Calculated properties

[PET-OMat-S (machine-learned potential)] Cr23C6-type Co23B6, Si_{Co} (next to 3 B), substituted fraction x = 1/23: substitution energy = -0.12 eV
[r²SCAN+SOC] Ge3Si in R3m, In substituting for Ge (site 4 of 12), 1 in 36 (remark: doubtful: it includes the strain energy of another functional's geometry): substitution energy = 0.84 eV
[HSE06] rock-salt SrO in Fm-3m, #225, Ce_{Sr}, substituted fraction x = 1/16 (remark: doubtful: it includes the strain energy of another functional's geometry): substitution energy = -0.50 eV
[r²SCAN] beta-Mn3Al9Si, Ag_{Mn}, substituted fraction x = 1/6: substitution energy = 2.06 eV
[vdW-DF-cx] IrO2 in P4_2/mnm, #136, Ca_{Ir}, substituted fraction x = 1/8 (remark: doubtful: it includes the strain energy of another functional's geometry): substitution energy = -3.38 eV
[r²SCAN] CoPtNi2Al2 in P4mm, #99, Zn_{Co}, substituted fraction x = 1/4: substitution energy = -0.02 eV
[PBEsol] B2 TiRu, As_{Ru}, substituted fraction x = 1/16: substitution energy = 1.16 eV
[LDA] SrRu4Sb12 in Im-3, Bi substituting for Sb, 1 in 24 (remark: doubtful: it includes the strain energy of another functional's geometry): substitution energy = 0.44 eV
[r²SCAN+SOC] Sc4SSe5 in C2/m, Br substituting for Se (site 1 of 3), 1 in 15 (remark: doubtful: it includes the strain energy of another functional's geometry): substitution energy = -0.33 eV
[BEEF-vdW] kesterite-type Cu2ZnSnS4, Na_{Zn}, substituted fraction x = 1/4 (remark: doubtful): substitution energy = 0.11 eV
[SevenNet-0 (machine-learned potential)] YbAgSe2 in P212121, Pb substituting for Ag, 1 in 8: substitution energy = -1.14 eV
[r²SCAN+rVV10] Ti5Si3 in P63/mcm, Zn substituting for Si, 1 in 18: substitution energy = 1.89 eV
[r²SCAN] rock-salt PbSe in Fm-3m, #225, Ta_{Pb}, substituted fraction x = 1/16 (remark: doubtful): substitution energy = 2.35 eV
[PBEsol] SnGe3 in P-6m2, P substituting for Ge (site 4 of 6), 1 in 36 (remark: doubtful): substitution energy = 0.13 eV
[r²SCAN] LiAgAl2Se4 in I-42m, #121, Cd_{Ag}, substituted fraction x = 1/5: substitution energy = 0.97 eV
[HSE06] Sc2Zr3C4 in C2/m, #12, Ta_{Zr} (6-fold site), substituted fraction x = 1/9: substitution energy = -0.22 eV
[LDA] Ti3Ir2Ge3 in P-62m, #189, Ga_{Ge}, substituted fraction x = 1/9 (remark: doubtful: it includes the strain energy of another functional's geometry): substitution energy = 0.05 eV
[r²SCAN] Mn5Si3-type V5Si3, Sb_{Si}, substituted fraction x = 1/12 (remark: doubtful): substitution energy = 1.94 eV
[rVV10] MoVSe2Te2 in P3m1, Ga substituting for Mo, 1 in 4: substitution energy = 2.36 eV
[PET-MAD-S 1.6 (machine-learned potential)] Zr6CuBi2 in P31m, Sb substituting for Bi, 1 in 6: substitution energy = -0.95 eV
[r²SCAN] 2H beta-GaSe, Ni_{Se}, substituted fraction x = 1/16 (remark: doubtful: it includes the strain energy of another functional's geometry): substitution energy = 3.34 eV
[rVV10] TaWMo2Se8 in Cm, #8, Nb_{Mo} (site 1 of 2), substituted fraction x = 1/4: substitution energy = -0.57 eV
[LDA] LiZr3 in I4/mmm, #139, W_{Li}, substituted fraction x = 1/8 (remark: doubtful: it includes the strain energy of another functional's geometry): substitution energy = 0.57 eV
[LDA] Ti4CP2N in P-3m1, Sb substituting for P, 1 in 8 (remark: doubtful: it includes the strain energy of another functional's geometry): substitution energy = 2.17 eV
[HSE06] UNi4In in F-43m, #216, Cd_{In}, substituted fraction x = 1/4 (remark: doubtful: it includes the strain energy of another functional's geometry): substitution energy = 0.05 eV
[HSE06] Cu2MnSiSe4 in I-42m, #121, B_{Si}, substituted fraction x = 1/4 (remark: doubtful: it includes the strain energy of another functional's geometry): substitution energy = 1.78 eV
[PBEsol] Hf5Si3 in P63/mcm, Fe substituting for Hf (15-fold site), 1 in 20: substitution energy = 2.31 eV
[vdW-DF3-opt2] Ba2Au2SnAs in P-6m2, #187, Ge_{As}, substituted fraction x = 1/4 (remark: doubtful: it includes the strain energy of another functional's geometry): substitution energy = 0.85 eV
[SevenNet-l3i5+D3(BJ) (machine-learned potential)] GaAs, In_{Ga}, substituted fraction x = 1/27: substitution energy = 0.38 eV
[PBEsol] SrRuIrSi2 in I-4m2, Mo substituting for Ru, 1 in 5: substitution energy = 1.48 eV
[BEEF-vdW] LiNbO2 in P63/mmc, Ga substituting for Nb, 1 in 8: substitution energy = 4.75 eV
[r²SCAN] ordered PtS1.6Se0.4 in P-3m1, #164, As_{Se}, substituted fraction x = 1/6 (remark: doubtful: it includes the strain energy of another functional's geometry): substitution energy = 0.76 eV